DFT results

## TlInCl6 (C2)
BEEF-vdW results
shear modulus (Hill average): 5.98 GPa
Young's modulus (Hill average): 15.71 GPa
highest zone-centre vibration of the computed cell: 249.7 cm⁻¹
Poisson's ratio (Hill average): 0.314

## Cu2CdSiS2Te2 (Fmm2)
hybrid DFT (HSE06) results
calculated widest gap near the Fermi level: 1.188 eV
calculated gap between filled and empty levels: 1.188 eV

## Pd5Ag7 (C2/m)
EAM (force field) results
lowest optical phonon at the zone centre (negative if imaginary): 48.90 cm⁻¹

## AuAgF5 (C2/c)
r2SCAN+D3(BJ) results
lattice constant a: 6.314 Å
lattice constant b: 7.306 Å
lattice constant c: 7.976 Å

## La3NOS2 (C2/m), Se_S (6-fold site), substitution level 1/8
DFT-PBEsol results
calculated widest gap near the Fermi level: 1.803 eV
calculated gap between filled and empty levels: 1.803 eV

## Hf2WTiO8 (Cmm2), (100) surface, 10.0 Å film
HISS results
magnetic moment: 0.17 μB per atom

## Cu2HgSiTeS3 (Cm)
AM05 results
remark: doubtful: it includes the strain energy of another functional's geometry
energy of mixing from Cu2HgSiTe4 and Cu2HgSiS4 in the I-42m structure: 32.13 meV/atom

## Ba3IrO6 (C2/m), (010)-oriented surface, 6.0 Å thick layer
DFT-PBEsol results
remark: not the ground state
surface energy: 0.60 J/m²

## Y4Ir4Ga (C2/m), V_Y^0 (6-fold site), 27-atom simulation cell, with respect to the elemental phases
optB88-vdW results
remark: doubtful: it includes the strain energy of another functional's geometry
formation energy: 3.99 eV

## Pd3InSn (C2/m), (100) surface, 19.4 Å film
DFT-PBEsol results
work function: 4.29 eV

## Hf3CoGe2 (Pnma), (100)-oriented surface, 15.8 Å thick layer
optB88-vdW results
remark: doubtful: it includes the strain energy of another functional's geometry
surface energy: 1.88 J/m²

## AlGa4NP4 (Cm)
PET-MAD-S 1.6 (machine-learned potential) results
longitudinal speed of sound in a polycrystal: 6.432 km/s
transverse speed of sound in a polycrystal: 3.776 km/s
elastic Debye temperature: 474.2 K

## FeNiGa2 (P4/mmm), Ru_Fe, substitution level 1/8
DFT-PBEsol results
remark: doubtful
density of states within about 0.4 eV of the Fermi level: 0.455 states/eV per atom
spin polarisation near the Fermi level: -2.38 %
net spin moment of the cell: 0.433 μB
largest spin moment on one atom: 1.314 μB

## MgNiO2 (Pmmm), Cu_Ni, substitution level 1/8
hybrid DFT (HSE06) results
remark: doubtful
calculated widest gap near the Fermi level: 2.463 eV

## La2Rh4InSn3 (P-4m2), V_Rh^0 (site 3 of 3), 30-atom simulation cell, with respect to the elemental phases
hybrid DFT (HSE06) results
remark: doubtful: it includes the strain energy of another functional's geometry
formation energy: 1.35 eV

## Hf4AlGe7 (C2), Si_Al, substitution level 1/4
DFT (r2SCAN) results
substitution energy: 0.22 eV